Relaxed structures from a DFT study of a free-standing (101) film of 6 cation layers cut from tetragonal (P42/nmc) ZrO2; indexed on a 3.6 × 3.6 × 5.2 Å cell, bare, doped with 1 Hf for Zr per 45 Å² cell

They can include metastable forms, forms that only their symmetry keeps from distorting, and reference structures, such as a clean host or a free molecule. Many lattices were held, and may come from another functional. Learned potentials proposed many of the starting structures, and made any amorphous part.

A film (1 Hf, 48 O and 23 Zr atoms), relaxed in r2SCAN+rVV10:
72
Lattice="7.1895 0 0 3.5947 6.3247 0 0 0 30.4" pbc="T T F"
O 3.631 0.24 6.993
O 7.226 0.24 6.994
O 5.393 3.738 7.194
O 8.988 3.737 7.195
Zr 3.602 4.684 7.812
Zr 7.197 4.684 7.812
Zr 1.768 1.424 7.932
Zr 5.363 1.423 7.932
O 3.584 2.313 8.498
O 7.179 2.313 8.498
O 5.409 5.873 8.75
O 9.003 5.872 8.75
O 3.606 4.466 9.901
O 7.201 4.466 9.901
O 1.79 1.682 10.153
O 5.384 1.682 10.154
Zr 3.586 2.579 10.748
Zr 7.181 2.579 10.749
Zr 5.39 5.7 10.808
Zr 8.985 5.7 10.808
O 3.593 0.255 11.385
O 7.188 0.256 11.384
O 5.398 3.807 11.653
O 8.992 3.807 11.653
O 3.597 2.381 12.843
O 7.192 2.382 12.845
O 5.392 5.951 13.139
O 8.987 5.951 13.139
Zr 3.594 0.506 13.717
Zr 7.189 0.505 13.718
Zr 5.393 3.644 13.741
Zr 8.987 3.644 13.741
O 3.596 4.506 14.326
O 7.19 4.508 14.327
O 1.8 1.765 14.614
O 5.392 1.765 14.614
O 3.596 0.325 15.798
O 7.19 0.323 15.796
O 5.394 3.906 16.084
O 8.988 3.906 16.084
Zr 1.802 1.583 16.693
Zr 5.391 1.583 16.693
Zr 3.596 4.769 16.668
Zr 7.191 4.77 16.669
O 3.596 2.464 17.275
O 7.191 2.46 17.269
O 5.392 6.031 17.565
O 8.987 6.032 17.565
O 3.596 4.609 18.756
O 7.191 4.605 18.759
O 1.8 1.831 19.026
O 5.392 1.83 19.026
Zr 3.596 2.714 19.616
Zr 7.191 2.712 19.586
Zr 5.384 5.832 19.662
Zr 8.998 5.833 19.662
O 3.596 0.396 20.257
O 7.191 0.414 20.266
O 5.37 3.945 20.507
O 9.011 3.945 20.508
O 7.192 2.561 21.632
O 3.597 2.517 21.686
O 5.385 6.101 21.907
O 8.996 6.101 21.907
Zr 3.595 0.608 22.457
Hf 7.19 0.716 22.47
Zr 5.387 3.725 22.595
Zr 8.995 3.725 22.595
O 3.596 4.668 23.214
O 7.191 4.692 23.2
O 1.719 1.84 23.406
O 5.475 1.841 23.407

A film (1 Hf, 48 O and 23 Zr atoms), relaxed in r2SCAN+rVV10:
72
Lattice="7.1895 0 0 3.5947 6.3247 0 0 0 30.4" pbc="T T F"
O 3.572 0.24 6.999
O 7.163 0.238 6.997
O 5.378 3.736 7.199
O 8.972 3.734 7.201
Zr 3.578 4.683 7.816
Zr 7.172 4.682 7.816
Zr 1.794 1.422 7.937
Zr 5.387 1.418 7.936
O 3.585 2.311 8.502
O 7.178 2.309 8.502
O 5.373 5.87 8.752
O 8.969 5.868 8.753
O 3.58 4.463 9.906
O 7.173 4.463 9.904
O 1.787 1.678 10.156
O 5.381 1.677 10.156
Zr 3.584 2.576 10.751
Zr 7.178 2.575 10.751
Zr 5.379 5.695 10.812
Zr 8.974 5.695 10.813
O 3.582 0.251 11.389
O 7.177 0.252 11.388
O 5.378 3.801 11.655
O 8.971 3.801 11.655
O 3.58 2.376 12.846
O 7.175 2.376 12.846
O 5.379 5.945 13.14
O 8.974 5.945 13.14
Zr 3.581 0.499 13.718
Zr 7.175 0.499 13.718
Zr 5.38 3.637 13.743
Zr 8.975 3.638 13.743
O 3.583 4.501 14.327
O 7.177 4.502 14.327
O 1.784 1.758 14.614
O 5.378 1.759 14.614
O 3.583 0.317 15.797
O 7.175 0.318 15.797
O 5.382 3.898 16.085
O 8.976 3.901 16.083
Zr 1.787 1.576 16.692
Zr 5.381 1.577 16.693
Zr 3.586 4.763 16.668
Zr 7.18 4.763 16.668
O 3.582 2.456 17.27
O 7.179 2.456 17.27
O 5.38 6.025 17.564
O 8.975 6.024 17.567
O 3.589 4.6 18.756
O 7.18 4.6 18.756
O 1.785 1.822 19.026
O 5.38 1.828 19.02
Zr 3.583 2.706 19.599
Zr 7.177 2.706 19.598
Zr 5.374 5.83 19.662
Zr 8.97 5.824 19.66
O 3.581 0.399 20.257
O 7.167 0.4 20.258
O 5.389 3.942 20.508
O 8.986 3.936 20.506
O 3.611 2.535 21.656
O 7.183 2.537 21.653
O 5.372 6.09 21.907
O 8.967 6.077 21.924
Zr 3.56 0.659 22.475
Zr 7.15 0.664 22.477
Hf 5.385 3.721 22.572
Zr 8.981 3.728 22.595
O 3.603 4.653 23.202
O 7.16 4.655 23.202
O 1.815 1.842 23.403
O 5.416 1.845 23.4

A film (1 Hf, 48 O and 23 Zr atoms), relaxed in r2SCAN+rVV10:
72
Lattice="7.1895 0 0 3.5947 6.3247 0 0 0 30.4" pbc="T T F"
O 3.535 0.27 6.988
O 7.134 0.27 6.989
O 5.369 3.764 7.191
O 8.965 3.767 7.19
Zr 3.565 4.714 7.808
Zr 7.161 4.714 7.808
Zr 1.804 1.452 7.927
Zr 5.399 1.456 7.928
O 3.583 2.342 8.494
O 7.178 2.343 8.493
O 5.355 5.901 8.745
O 8.948 5.903 8.744
O 3.563 4.496 9.896
O 7.159 4.496 9.897
O 1.783 1.71 10.149
O 5.379 1.711 10.149
Zr 3.58 2.608 10.745
Zr 7.176 2.608 10.744
Zr 5.374 5.729 10.804
Zr 8.969 5.729 10.803
O 3.577 0.285 11.38
O 7.171 0.284 11.381
O 5.367 3.836 11.648
O 8.963 3.836 11.648
O 3.574 2.411 12.84
O 7.169 2.411 12.838
O 5.375 5.981 13.134
O 8.969 5.981 13.134
Zr 3.577 0.534 13.713
Zr 7.171 0.535 13.712
Zr 5.374 3.673 13.736
Zr 8.97 3.674 13.737
O 3.577 4.538 14.322
O 7.172 4.536 14.321
O 1.777 1.794 14.609
O 5.375 1.794 14.609
O 3.578 0.353 15.791
O 7.173 0.355 15.793
O 5.376 3.935 16.08
O 8.971 3.936 16.079
Zr 1.779 1.612 16.688
Zr 5.38 1.614 16.689
Zr 3.579 4.8 16.664
Zr 7.173 4.799 16.663
O 3.578 2.489 17.264
O 7.174 2.493 17.271
O 5.377 6.061 17.56
O 8.972 6.061 17.561
O 3.585 4.634 18.754
O 7.175 4.639 18.751
O 1.778 1.857 19.022
O 5.376 1.863 19.02
Zr 3.575 2.741 19.58
Zr 7.172 2.744 19.613
Zr 5.38 5.864 19.659
Zr 8.955 5.86 19.656
O 3.576 0.443 20.261
O 7.165 0.425 20.253
O 5.409 3.976 20.507
O 8.955 3.973 20.499
O 3.589 2.59 21.626
O 7.191 2.545 21.682
O 5.377 6.139 21.903
O 8.955 6.122 21.903
Zr 7.149 0.635 22.454
Hf 3.565 0.746 22.465
Zr 5.389 3.757 22.591
Zr 8.969 3.752 22.59
O 3.582 4.722 23.195
O 7.172 4.696 23.21
O 1.892 1.877 23.412
O 5.323 1.863 23.394

A film (1 Hf, 48 O and 23 Zr atoms), relaxed in r2SCAN+rVV10:
72
Lattice="7.1895 0 0 3.5947 6.3247 0 0 0 30.4" pbc="T T F"
O 3.64 0.256 6.994
O 7.234 0.257 6.994
O 5.398 3.753 7.199
O 8.993 3.753 7.199
Zr 3.609 4.702 7.815
Zr 7.204 4.702 7.815
Zr 1.769 1.442 7.934
Zr 5.364 1.441 7.934
O 3.587 2.328 8.501
O 7.182 2.329 8.501
O 5.415 5.89 8.751
O 9.009 5.889 8.751
O 3.611 4.483 9.903
O 7.206 4.483 9.903
O 1.792 1.698 10.156
O 5.387 1.698 10.156
Zr 3.589 2.596 10.751
Zr 7.183 2.596 10.751
Zr 5.392 5.717 10.81
Zr 8.987 5.717 10.81
O 3.595 0.272 11.388
O 7.19 0.272 11.387
O 5.401 3.823 11.655
O 8.996 3.823 11.655
O 3.6 2.399 12.845
O 7.196 2.399 12.846
O 5.394 5.967 13.14
O 8.988 5.967 13.14
Zr 3.596 0.522 13.718
Zr 7.191 0.521 13.718
Zr 5.394 3.66 13.742
Zr 8.989 3.66 13.742
O 3.597 4.523 14.328
O 7.191 4.523 14.329
O 1.804 1.78 14.613
O 5.394 1.78 14.613
O 3.6 0.339 15.799
O 7.193 0.34 15.795
O 5.394 3.917 16.086
O 8.988 3.918 16.085
Zr 1.799 1.598 16.693
Zr 5.392 1.599 16.694
Zr 3.597 4.785 16.67
Zr 7.191 4.783 16.666
O 3.594 2.473 17.28
O 7.19 2.473 17.274
O 5.391 6.044 17.561
O 8.997 6.044 17.563
O 3.605 4.608 18.755
O 7.195 4.62 18.753
O 1.805 1.85 19.021
O 5.383 1.854 19.019
Hf 3.592 2.725 19.587
Zr 7.188 2.721 19.594
Zr 5.389 5.844 19.654
Zr 8.977 5.843 19.654
O 3.589 0.429 20.24
O 7.181 0.42 20.239
O 5.402 3.955 20.499
O 9.005 3.954 20.494
O 3.612 2.557 21.635
O 7.212 2.546 21.654
O 5.383 6.115 21.896
O 8.977 6.107 21.897
Zr 3.567 0.693 22.466
Zr 7.159 0.663 22.459
Zr 5.401 3.74 22.584
Zr 8.994 3.738 22.583
O 3.598 4.692 23.199
O 7.19 4.682 23.2
O 1.855 1.86 23.406
O 5.414 1.855 23.399

A film (1 Hf, 48 O and 23 Zr atoms), relaxed in r2SCAN+rVV10:
72
Lattice="7.1895 0 0 3.5947 6.3247 0 0 0 30.4" pbc="T T F"
O 3.549 0.231 6.998
O 7.142 0.23 6.998
O 5.389 3.727 7.204
O 8.984 3.727 7.204
Zr 3.585 4.676 7.819
Zr 7.179 4.676 7.819
Zr 1.831 1.416 7.939
Zr 5.426 1.415 7.938
O 3.605 2.303 8.505
O 7.2 2.303 8.505
O 5.369 5.864 8.755
O 8.964 5.863 8.756
O 3.58 4.457 9.907
O 7.174 4.457 9.907
O 1.805 1.671 10.16
O 5.4 1.671 10.16
Zr 3.603 2.569 10.755
Zr 7.197 2.569 10.754
Zr 5.393 5.69 10.815
Zr 8.988 5.69 10.815
O 3.595 0.246 11.39
O 7.19 0.245 11.392
O 5.383 3.796 11.658
O 8.979 3.796 11.657
O 3.591 2.371 12.849
O 7.185 2.372 12.848
O 5.392 5.939 13.143
O 8.986 5.939 13.143
Zr 3.594 0.494 13.72
Zr 7.189 0.495 13.72
Zr 5.39 3.632 13.745
Zr 8.985 3.632 13.745
O 3.593 4.497 14.33
O 7.188 4.495 14.33
O 1.792 1.753 14.615
O 5.391 1.753 14.615
O 3.593 0.313 15.797
O 7.188 0.313 15.801
O 5.39 3.891 16.087
O 8.985 3.891 16.087
Zr 1.794 1.572 16.696
Zr 5.391 1.572 16.696
Zr 3.593 4.758 16.666
Zr 7.187 4.76 16.671
O 3.593 2.446 17.275
O 7.187 2.447 17.282
O 5.396 6.018 17.563
O 8.98 6.018 17.563
O 3.594 4.595 18.754
O 7.189 4.583 18.756
O 1.786 1.826 19.021
O 5.398 1.825 19.022
Zr 3.592 2.696 19.594
Hf 7.186 2.701 19.587
Zr 5.384 5.818 19.656
Zr 8.986 5.819 19.657
O 3.59 0.395 20.242
O 7.185 0.403 20.243
O 5.398 3.928 20.496
O 8.984 3.929 20.497
O 7.193 2.533 21.635
O 3.599 2.522 21.654
O 5.387 6.083 21.899
O 8.982 6.086 21.899
Zr 3.583 0.639 22.461
Zr 7.179 0.67 22.467
Zr 5.391 3.715 22.583
Zr 8.988 3.715 22.583
O 3.593 4.655 23.201
O 7.188 4.666 23.2
O 1.79 1.831 23.4
O 5.419 1.833 23.402

A film (1 Hf, 48 O and 23 Zr atoms), relaxed in r2SCAN+rVV10:
72
Lattice="7.1895 0 0 3.5947 6.3247 0 0 0 30.4" pbc="T T F"
O 3.606 0.238 6.993
O 7.187 0.239 6.995
O 5.384 3.737 7.193
O 8.979 3.734 7.194
Zr 3.59 4.681 7.811
Zr 7.184 4.681 7.812
Zr 1.778 1.425 7.934
Zr 5.373 1.414 7.931
O 3.583 2.311 8.497
O 7.178 2.311 8.497
O 5.39 5.872 8.746
O 8.984 5.866 8.752
O 3.596 4.463 9.901
O 7.182 4.463 9.901
O 1.787 1.679 10.153
O 5.382 1.679 10.152
Zr 3.584 2.576 10.747
Zr 7.178 2.576 10.747
Zr 5.384 5.696 10.806
Zr 8.979 5.697 10.811
O 3.587 0.252 11.384
O 7.181 0.252 11.384
O 5.387 3.802 11.654
O 8.981 3.803 11.651
O 3.584 2.378 12.844
O 7.187 2.378 12.844
O 5.385 5.949 13.137
O 8.979 5.947 13.14
Zr 3.586 0.502 13.717
Zr 7.183 0.502 13.718
Zr 5.386 3.639 13.74
Zr 8.98 3.635 13.741
O 3.589 4.503 14.327
O 7.182 4.503 14.327
O 1.791 1.762 14.621
O 5.385 1.76 14.61
O 3.576 0.323 15.795
O 7.194 0.323 15.795
O 5.386 3.897 16.088
O 8.981 3.895 16.084
Hf 1.793 1.578 16.689
Zr 5.388 1.585 16.69
Zr 3.588 4.766 16.661
Zr 7.185 4.766 16.661
O 3.581 2.451 17.26
O 7.195 2.451 17.259
O 5.385 6.037 17.556
O 8.979 6.027 17.555
O 3.589 4.602 18.747
O 7.176 4.602 18.747
O 1.795 1.831 19.002
O 5.39 1.834 19.008
Zr 3.591 2.708 19.589
Zr 7.189 2.708 19.588
Zr 5.396 5.828 19.646
Zr 8.991 5.829 19.649
O 3.599 0.404 20.242
O 7.193 0.405 20.242
O 5.376 3.942 20.498
O 8.973 3.942 20.494
O 3.571 2.535 21.649
O 7.172 2.537 21.647
O 5.399 6.098 21.898
O 8.994 6.094 21.898
Zr 3.621 0.658 22.464
Zr 7.215 0.662 22.465
Zr 5.382 3.726 22.584
Zr 8.977 3.723 22.585
O 3.591 4.671 23.202
O 7.185 4.673 23.201
O 1.755 1.844 23.407
O 5.355 1.843 23.401

A film (1 Hf, 48 O and 23 Zr atoms), relaxed in r2SCAN+rVV10:
72
Lattice="7.1895 0 0 3.5947 6.3247 0 0 0 30.4" pbc="T T F"
O 3.544 0.248 6.997
O 7.143 0.249 6.998
O 5.385 3.744 7.201
O 8.98 3.745 7.201
Zr 3.579 4.694 7.818
Zr 7.174 4.694 7.818
Zr 1.824 1.431 7.938
Zr 5.419 1.434 7.937
O 3.601 2.321 8.503
O 7.195 2.321 8.503
O 5.367 5.88 8.756
O 8.961 5.882 8.753
O 3.575 4.474 9.906
O 7.174 4.474 9.906
O 1.801 1.69 10.158
O 5.396 1.688 10.158
Zr 3.6 2.587 10.753
Zr 7.194 2.587 10.753
Zr 5.39 5.707 10.815
Zr 8.985 5.707 10.813
O 3.592 0.263 11.389
O 7.188 0.263 11.389
O 5.381 3.813 11.655
O 8.976 3.812 11.658
O 3.592 2.389 12.848
O 7.179 2.389 12.848
O 5.389 5.956 13.143
O 8.984 5.957 13.141
Zr 3.592 0.512 13.72
Zr 7.185 0.512 13.72
Zr 5.388 3.645 13.746
Zr 8.983 3.648 13.744
O 3.59 4.513 14.33
O 7.187 4.512 14.33
O 1.792 1.768 14.612
O 5.387 1.77 14.623
O 3.602 0.332 15.797
O 7.174 0.332 15.797
O 5.389 3.902 16.084
O 8.983 3.904 16.088
Zr 1.794 1.591 16.692
Hf 5.388 1.584 16.69
Zr 3.592 4.774 16.661
Zr 7.185 4.774 16.661
O 3.601 2.459 17.26
O 7.177 2.459 17.26
O 5.389 6.032 17.555
O 8.983 6.042 17.556
O 3.589 4.608 18.747
O 7.191 4.608 18.747
O 1.794 1.839 19.007
O 5.389 1.836 19.001
Zr 3.593 2.713 19.587
Zr 7.184 2.713 19.586
Zr 5.389 5.833 19.649
Zr 8.983 5.832 19.646
O 3.59 0.411 20.24
O 7.186 0.41 20.241
O 5.39 3.945 20.493
O 8.985 3.945 20.497
O 3.597 2.541 21.647
O 7.187 2.541 21.647
O 5.388 6.098 21.895
O 8.983 6.101 21.895
Zr 3.588 0.664 22.462
Zr 7.183 0.664 22.462
Zr 5.391 3.726 22.583
Zr 8.986 3.728 22.583
O 3.592 4.676 23.199
O 7.187 4.676 23.2
O 1.8 1.845 23.399
O 5.395 1.846 23.403
